Calculated properties

| crystal | symmetry | system | method | density of states within about 0.2 eV of the Fermi level [states/eV per atom] | mean in-plane stress, positive in tension [GPa] |
|---|---|---|---|---|---|
| Y$_{2}$GaAl$_{4}$Si | #38 | under biaxial strain of -1.5% in the (001) plane | r²SCAN | 0.198 | -1.177 |